Ag2 Ba1 F2 S2 Sr1 (P4mm)
functional: r2SCAN meta-GGA
remark: signs depend on the cell's orientation
clamped-ion electro-optic coefficient r33: 0.04 pm/V
clamped-ion electro-optic coefficient r13: 0.27 pm/V
clamped-ion electro-optic coefficient r51: 0.33 pm/V

Ag2 Be1 Ge1 Se4 (I-4)
functional: r2SCAN meta-GGA
Ag phonon band center: 73 cm⁻¹
Be phonon band center: 436 cm⁻¹
Ge phonon band center: 196 cm⁻¹
Se phonon band center: 151 cm⁻¹

Cd2TeSe (I-42d)
functional: HSE06 with spin–orbit coupling
thermoelectric power of the undoped crystal parallel to the a axis at 900 K: -520 μV/K
thermoelectric power of the undoped crystal parallel to the c axis at 900 K: -510 μV/K

bismuth cuprate (P4/ncc)
functional: r2SCAN meta-GGA
Bi RMS displacement per axis at 0 K: 0.032 Å
Cu RMS displacement per axis at 0 K: 0.040 Å
O RMS displacement per axis at 0 K: 0.058 Å